DFT results

Cr7C3 (Pnma); BLYP; total magnetic moment per atom 0.00 μB per atom